Within r²SCAN+U, ilmenite-type MnSnO3 is found to have a formation energy of -2.0 eV per atom.
Within r2SCAN meta-GGA, BaSrSiO4 (space group P21/c) is found to have a volume of 15 Å³ per atom.
KNiCr4S8 (space group C2/m) was studied in r2SCAN meta-GGA, where its shear modulus equals 31 GPa and its Young's modulus equals 80 GPa.
Within LAK, TiAs (space group P6_3/mmc) is found to have a density of 5.75 g/cm³ and a states at Fermi level of 0.47 per eV per atom.
Within r2SCAN meta-GGA, Ca4IrIn (space group P-1) is found to have a net magnetic moment of 0.0 μB per atom.
Within r2SCAN meta-GGA, Pb2HfO4 (space group I4/mmm) is found to have a formation energy of -2.2 eV per atom.
Within r2SCAN meta-GGA, the (112) surface of WGa3 (space group Immm) is found to have a work function of 4.6 eV.
Hf3Sn2N2 (space group R-3m) was studied in r2SCAN meta-GGA, where its volume equals 16 Å³ per atom.
The (101) facet of NbNi2Cu (space group I4/mmm) (no spin) was studied in r2SCAN meta-GGA, where its work function equals 4.8 eV.
OsAsP (space group Pmn2_1) was studied in r²SCAN, harmonic, where its lowest optical phonon at Γ (negative if imaginary) by r2SCAN equals 147 cm⁻¹, its highest phonon at Γ without the LO shift by r2SCAN equals 477 cm⁻¹, its lowest phonon among the waves that double the cell (negative if imaginary) by r2SCAN equals 87 cm⁻¹, its most imaginary phonon (negative, or 0 if there is none) by r2SCAN equals 0 cm⁻¹, its top of the phonon spectrum by r2SCAN equals 489 cm⁻¹ and its mean phonon frequency by r2SCAN equals 252 cm⁻¹.
BaThAs2 (space group R-3m) was studied in r2SCAN meta-GGA, where its formation energy equals -1.6 eV per atom.
Within r2SCAN meta-GGA, CaTh4(AsO4)6 (space group I-4m2) is found to have an electronic permittivity by r2SCAN of 3.43.
FeTaSb7(BF4)7F36 (space group Pm) was studied in r²SCAN+rVV10, where its formation energy equals -2.7 eV per atom.
orthorhombic TiNiSi (space group Pnma) was studied in r2SCAN meta-GGA, where its bulk modulus equals 187 GPa.
PbSn7Te8 (space group Pmmm) was studied in r²SCAN+rVV10, where its bulk modulus equals 46 GPa.
The (112) facet of CoZn3 (space group I4/mmm) was studied in RPBE (remark: on (112), next to Co), where its energy of H2's fragments side by side in RPBE equals -0.45 eV.
Within r²SCAN+rVV10, the (001) facet of PtTeO3 (space group P2_1/m) is found to have an ionization potential of 4.5 eV.
The (001) surface of ZrIrHg (space group Cmcm) was studied in learned potential, on a structure that it relaxed and DFT didn't, where its adsorption energy of CO by a learned potential, on a structure that it relaxed and DFT didn't equals -1.53 eV.
Within r2SCAN meta-GGA, Sc3TaN4 (space group Cmmm) is found to have a net magnetic moment of 0.0 μB per atom.
Li2MgNi3O8 (space group P63mc) was studied in HSE06 hybrid DFT, where its calculated band gap equals 2.6 eV.
RbInW2O8 (space group P2/c) was studied in r²SCAN+rVV10, where its bulk modulus equals 87 GPa.
Within r2SCAN meta-GGA, Be4ZrN4 (space group P2/c) is found to have a volume of 9 Å³ per atom.
Ba5Ru2O9I2 (space group R3m) was studied in r²SCAN+rVV10, where its density equals 5.40 g/cm³, its energy above competing phases equals 7 meV/atom and its cohesive energy equals 5.26 eV/atom.
NbTe (space group P6_3/m) was studied in r2SCAN meta-GGA, where its largest atomic moment equals 0.65 μB, its magnetisation equals 0.00 T, its size of the spin polarisation at Fermi level equals 0.00 % and its lead of parallel spins over the best other order equals -22 meV per magnetic atom.
Zn3Al2Ge3As8 (space group I-43m) was studied in r²SCAN+rVV10, where its volume equals 23 Å³ per atom.
The (10-1) facet of B2SO6 (space group P2_1/c) was studied in r²SCAN+rVV10, where its surface energy equals 0.4 J/m².
Zn5Re2N8 (space group P-42m) was studied in r2SCAN meta-GGA, where its calculated band gap equals 0.6 eV.
Within r²SCAN+rVV10, Ta (space group Pm-3n) is found to have a net magnetic moment of 0.0 μB per atom.
LiScZr15O31 (space group P1) was studied in r2SCAN meta-GGA, where its shear modulus equals 91 GPa and its Young's modulus equals 234 GPa.
A neutral vacancy on the O sublattice in KNa11BiNb3O16 (space group Cm) was studied in r²SCANh, where its change of the net moment by a vacancy equals 0.00 μB.
Within r2SCAN meta-GGA, Y2RhPt5 (space group P-3m1) is found to have a volume of 17 Å³ per atom.
Within r2SCAN meta-GGA, Cu2NiGe (space group P-3m1) is found to have a volume of 12 Å³ per atom.